o-HfO2 [Pca21], defect pair of a F-on-O substitution and a Zr-on-Hf substitution, charge 0, spin 1/2, on the O site with 3 Hf at a mean 2.10 Å, about C1 symmetry, nucleus: O with 3 Hf at 2.13 to 2.18 Å and 1 Zr at 2.19 Å, 2.19 Å from the atom with the most spin by HSE06 (remark: the electron may be partly the host's own) → ¹⁷O HFC principal value A_ii (lowest in magnitude) 3.24 MHz, principal component of A(¹⁷O) with the second-largest magnitude 4.80 MHz, ¹⁷O A-tensor eigenvalue of largest magnitude -15.6 MHz, core-polarization contribution to the ¹⁷O isotropic hyperfine coupling constant 3.67 MHz
(101) face of alpha-cristobalite SiO2 carrying 4.9 hydroxyls per square nanometre as single silanols, O atom (in C4H10O2Sb; bonded to C and Sb; accepting an H bond from O) of the adsorbed product of the step O-H* + Sb(OEt)3 → O-Sb(OEt)2* + EtOH, coverage 0.61 per nm² by PBEsol ΔSCF on r2SCAN+rVV10 geometries (remark: not checked against measurements; the product may have lower forms; less sure, as electrons probably drifted into a level that the hole pulls down) → core-level O 1s binding-energy shift (relative to O bonded to C and Sb in gaseous Sb(OEt)3) 0.24 eV
breakdown of MoO(C6H6) already adsorbed on molybdenum (321) into MoO* and C6H6* by harmonic transition-state theory on optB88-vdW//rev-vdW-DF2 (remark: the same calculation in rev-vdW-DF2 missed its lab check on barriers; an adsorbate's ring lies on the surface, and has nearly left its metal; no saddle was found on the path) → 200 °C forward rate constant, log10(k/s⁻¹) 9.6, 300 °C forward rate constant, log10(k/s⁻¹) 10.4, 400 °C forward rate constant, log10(k/s⁻¹) 11.0
2H-MoTe2:S (P63/mmc, [S] = 5.4×10²⁰ cm⁻³, 2.08% of Te sites), bulk layered crystal, periodic array of neutral dopants, at the undoped r2SCAN+rVV10 lattice, no spin-orbit coupling by LAK on r2SCAN+rVV10 geometries (remark: not checked against measurements) → doping-induced valence band edge shift (aligned at the host cores) 0.020 eV, valence-band-edge spectral weight after doping 99 %, VBM weight on S 1.0 %, shift of the conduction band minimum on doping, referenced to the host atomic cores 0.010 eV, remaining spectral weight at the bottom of the conduction band 96 %, S share of the CB edge 0.4 %
a free-standing (10-10) film of 5 cation layers cut from hexagonal (P-3m1) La2O3, indexed on a 3.9 × 3.9 × 6.1 Å cell, bare by LDA on r2SCAN+rVV10 geometries (remark: not checked against measurements) → specific surface energy (mean of both faces) 1.59 J m-2, energy above bulk hexagonal (P-3m1) 474.8 meV per cation, magnitude of the vacuum-level offset between the two faces 0.03 eV
Rh(CH2CHCH2)(CO)2* on Rh(100) by detailed balance with unit sticking on rev-vdW-DF2 (remark: this method missed its lab check on binding energies) → log10 of the desorption rate constant in s⁻¹ at 200 °C -20.9, log10 of the desorption rate constant in s⁻¹ at 300 °C -14.0, log10 of the desorption rate constant in s⁻¹ at 400 °C -9.2
diamond-cubic Ge, defect pair of a substitutional N dopant and the vacancy, at the measured lattice, charge -2, spin 1/2, about Cs symmetry, nucleus: Ge with 4 Ge at 2.45 to 2.47 Å, 4.28 Å from the atom with the most spin, mean of 2 alike by HSE06 (remark: probably depends on the cell's size; sensitive to the k-mesh; the isotropic part lacks core polarization) → ⁷³Ge isotropic HF parameter a -5.52 MHz, uniaxial part (A∥ − A_iso)/2 of the Ge-73 hyperfine tensor -1.25 MHz
clean TiN(100) surface, one impact of a neutral 50 eV Ar atom, incident along the normal, on a line that passes 0.63 Å from N at the top and 1.49 Å from Ti 0.2 Å below the top, slab at 0 K, depths below the host's highest atom, negative above it by r2SCAN molecular dynamics (remark: one trajectory, not a mean) → projectile nearest-neighbour distance after 0.8 fs 3.87 Å, projectile nearest-neighbour distance after 5 fs 3.23 Å, projectile nearest-neighbour distance after 9.2 fs 2.60 Å, projectile nearest-neighbour distance after 13.4 fs 2.00 Å, projectile nearest-neighbour distance after 17.9 fs 1.54 Å, projectile nearest-neighbour distance after 23.3 fs 1.44 Å
reaction AlH(iPr-amd)* → AlH* + iPr-amd* on Al/Cu-terminated θ-CuAl2(101), iPr-amd: N,N'-diisopropylacetamidinate by rev-vdW-DF2 (remark: this method missed its lab check) → forward barrier E_a,fwd, referenced to the adsorbed reactant 0.82 eV
(0001) face of ruthenium with 25% of its hcp hollows filled by oxygen in a 2×2 superstructure, F atom (bonded to C) of intact adsorbed CF, coverage 0.99 per nm² by PBEsol ΔSCF on r2SCAN+rVV10 geometries (remark: not checked against measurements; at best metastable, as a reacted form is lower) → F 1s binding energy shift relative to F bonded to H in gas-phase HF (work function of the adsorbate-free surface added) -3.25 eV
cubic InAs [F-43m], under a constant hydrostatic pressure of 4 GPa, in tension along [111], other stresses relaxed, stress and strain counted from the hydrostatic state by r²SCAN → length of the most stretched In–As bond at 23.8% tensile strain 3.139 Å, length of the most stretched In–As bond at 25% tensile strain 3.214 Å
amorphous indium-zinc oxide (1:5 In:Zn), O atom (of those within 4 Å) whose 1s level changes most at an O vacancy holding one H (charge -1; with two electrons trapped on metals) by r2SCAN ΔSCF (remark: not checked against measurements; a learned potential made the glass; most sites may ionize in a larger cell; some sites include a lasting rearrangement of the glass; most sites are probably less stable than at charge +1) → intersite spread in the chemical shift of the O 1s photoelectron binding energy (1σ, 19 sites) 0.30 eV
pristine Al(111) after an uptake of 1.2 F atoms nm⁻², recoil ejection of F from the surface, kick along the outward normal to the F atom, which has 1 F-Al bond to the surface and is outermost, 0.83 nm² cell at 0 K, one trajectory after a recoil of 6.61 eV by r2SCAN molecular dynamics (remark: the fragment may still share charge with the slab where its flight was stopped) → backward pull on the F atom 6.83 fs into the trajectory 3.26 eV/Å, backward pull on the F atom 14.77 fs into the trajectory 2.40 eV/Å, backward pull on the F atom 22.49 fs into the trajectory 1.78 eV/Å, backward pull on the F atom 33.21 fs into the trajectory 1.24 eV/Å, backward pull on the F atom 45.52 fs into the trajectory 0.49 eV/Å, backward pull on the F atom 56.68 fs into the trajectory 0.38 eV/Å
polar orthorhombic (Pca21) HfO2 with K on 6.25% of the cation sites and compensating vacancies on 4.69% of the O sites, stress-free, one quasi-random Hf30K2O61 cell, single domain, axis 1 the long one and 3 along the polarization as counted from fluorite by LDA (remark: not checked against measurements; the polar phase is strongly distorted) → piezoelectric coefficient d33 -2.4 pm/V, piezoelectric coefficient d31 0.3 pm/V, piezoelectric coefficient d32 -2.4 pm/V, piezoelectric coefficient d15 0.7 pm/V, piezoelectric coefficient d24 7.6 pm/V, thin-film piezoelectric coefficient d33,f along c, substrate-clamped -3.12 pm/V
Si0.5Ge0.5(100)-(2×1):H (one H bonded to each dimer atom), band of the bend of SiH bonded to three Ge (2 modes per cell) at the reacting site after the step Si-H* + Hf(NMe2)4 → Si-Hf(NMe2)3* + HNMe2, 1.2 nm² cell by r2SCAN+rVV10 (remark: not checked against measurements; one random arrangement of the alloy; the product may have lower forms) → integrated IR absorption intensity per cell, polarised along the surface normal 0.5 km/mol
wurtzite ZnO [P63mc], Sn on Zn's site next to interstitial H, net spin 1 μB at charge +2 and 0 μB at charge +1 by DD-r2SCAN (remark: one charge is never the lowest (negative U); the pair isn't bound at some charges) → mass-weighted atomic displacement between the relaxed +2 and +1 charge states 2.73 amu^½ Å, maximum ionic displacement between the +2 and +1 charge states 0.31 Å
amorphous indium-zinc oxide (1:2 In:Zn), O atom (bonded to 3 In and 1 Zn; 3.21 Å from the defect) at an O vacancy with two H 4.1 and 4.2 Å away (charge 0; as two H on metals; the missing O was bonded to 4 In; the metals nearest to the vacant site are In at 2.3 Å, In at 2.6 Å, In at 2.6 Å, In at 2.8 Å and Zn at 3.0 Å) by r²SCAN (remark: such values missed their lab check; a learned potential made the glass) → ¹⁷O C_Q 2.57 MHz, asymmetry parameter η of the electric field gradient tensor 0.05
diamond cubic Si [Fd-3m], defect pair of a substitutional Au dopant and a Si self-interstitial, net spin 1 μB at charge 0 and 0 μB at charge -1, in a metastable form at charge -1 by DD-r2SCAN (remark: it has rearranged away from the named sites; one charge is never the lowest (negative U)) → mass-weighted atomic displacement between the relaxed 0 and -1 charge states 0.24 amu^½ Å, maximum ionic displacement between the 0 and -1 charge states 0.01 Å
the gas-phase protolysis Hf(NH2)2F2 + NH3 → Hf(NH2)3F + HF by ωB97X-D3(BJ) → length of the newly formed Hf–N bond in the first product 2.04 Å, Hf–N Mayer bond order in the first product (new bond) 1.09, net atomic charge of Hf in the first product by Hirshfeld partitioning 0.84 e, length of the new hydrogen–fluorine bond in the second reaction product 0.93 Å, second-product Mayer bond order for the newly created H–F bond 0.97
CH3NHCH2(ads) on CoSi2(110) with Co/Si termination by rev-vdW-DF2 → shortest adsorbate-to-substrate C–Si bond distance 1.94 Å, shortest adsorbate-to-substrate N–Si bond distance 1.99 Å, length of the C–H bond in the adsorbed state 1.10 Å, length of the C–N bond in the adsorbed state 1.49 Å, length of the N–H bond in the adsorbed state 1.04 Å
AlN:Hf,C (layered hexagonal, planarity enforced, Hf = 2.08% of cations, C = 2.08% of anions), stress-free, one quasi-random Al47HfCN47 cell by HSE06 on r2SCAN+rVV10 geometries (remark: not checked against measurements) → valence band offset relative to the wurtzite phase (anion-aligned) 0.84 eV, lowest unoccupied level relative to that of the wurtzite phase, aligned at the anions 0.31 eV
the reaction NiCp(NO)(g) + 5 H2O2(g) → Ni(s) + 5 CO2(g) + 15/2 H2(g) + NO(g) by rev-vdW-DF2 (remark: this method missed its lab check, putting depositions too far uphill) → electronic contribution to the reaction energy -12.26 eV, free energy of reaction, ΔG_r, at 200 °C and a partial pressure of 1 bar for each gas -17.92 eV, free energy of reaction, ΔG_r, at 300 °C and a partial pressure of 1 bar for each gas -18.80 eV, free energy of reaction, ΔG_r, at 400 °C and a partial pressure of 1 bar for each gas -19.69 eV
lutetium-doped β-Ga2O3 (C2/m) at a doping level of 6.3×10²⁰ cm⁻³ (1.67% of the gallium sites), periodic array of neutral dopants, site beside 6 O, at the undoped r2SCAN lattice, no spin-orbit coupling by TASK on r2SCAN geometries (remark: not checked against measurements) → electron–dopant scattering potential (rms matrix element × cell volume) for states 0.56 Å⁻¹ apart and 0.92 eV from the band edge 30 eV Å³
fivefold site on the (01-12) surface of GaF3, ligand transfer F* + AlCl3 → Cl* + AlFCl2, which hands Cl to a top Ga atom (originally bonded to 5 F), 2.01 nm² cell by RPBE//r2SCAN+rVV10 (remark: not checked against measurements; the ligand ends on another atom) → reaction energy from the strongest-bound state located to the separated products 1.36 eV
P21/c-phase HfO2 with 6.25% of the cation sites taken by La and 3.12% of the anion sites taken by H, stress-free, one quasi-random Hf30La2O62H2 cell by HSE06 → one third of the trace of the static dielectric tensor at fixed strain 17.7, smallest principal static relative permittivity, strain-clamped 15.0, middle eigenvalue of the static dielectric tensor at fixed strain 18.4, maximum principal value of the clamped static dielectric tensor (constant strain) 19.7
MoO2I adsorbed on Mo/Si-terminated tetragonal MoSi2(110) by RPBE//rev-vdW-DF2 (remark: the same calculation in rev-vdW-DF2 missed its lab check on binding energies) → harmonic ΔG_ads at 200 °C, 10 Pa -1.83 eV, harmonic ΔG_ads at 300 °C, 10 Pa -1.53 eV, harmonic ΔG_ads at 400 °C, 10 Pa -1.23 eV
solid Cr(C10H16Si)(CO)3 (C10H16Si has SMILES Cc1ccc([Si](C)(C)C)cc1), molecular crystal, space group P21/c, 4 formula units per primitive cell by rev-vdW-DF2 → mean r(Cr–C) 2.091 Å, shortest intermolecular d(C···H) 2.71 Å, shortest intermolecular d(O···H) 2.46 Å, shortest intermolecular hydrogen–hydrogen contact distance 2.28 Å, shortest intermolecular d(Cr···O) 4.05 Å
gas-phase abstraction Ru(butadiene)(ethylbenzene) + F -> Ru(cyclo[C(CHCH3)CHCHCHCHCH])(CH2CHCHCH2) + HF, PhEt: ethylbenzene by PW6B95-D3(BJ)//ωB97X-D3(BJ) (remark: the same calculation in ωB97M-V missed its lab check on transition metals' reaction enthalpies) → ΔH_rxn at 298 K -194.6 kJ/mol
Nb(CH2)(CH3)2Cl2 + H2 abstraction channel of the gas-phase H + Nb(CH3)3Cl2 reaction by r2SCAN-D4//ωB97X-D3(BJ) (remark: the same calculation in ωB97M-V missed its lab check on transition metals' reaction enthalpies; a species has a lower, rearranged form) → ΔH_rxn at 298 K -43.0 kJ/mol
MoBr3_ads → MoBr2_ads + Br_ads on silicon-terminated Mo5Si3(110) by RPBE//rev-vdW-DF2 → forward barrier E_a,fwd, referenced to the adsorbed reactant 0.50 eV
RuSi [Pm-3m], Al on Si's site by optB86b-vdW on r2SCAN geometries (remark: not checked against measurements) → dissolution energy of Al with elemental bulk Al and Si as reference states -0.66 eV
pre-reaction complex of the gas-phase ligand exchange SiH2I2 + Al(C2H5)3 → SiH2ICH2CH3 + Al(C2H5)2I, singlet by PW6B95-D3(BJ)//ωB97X-D3(BJ) (remark: not checked against measurements) → H(298 K) − ΣH(free reactants, 298 K) -38.1 kJ/mol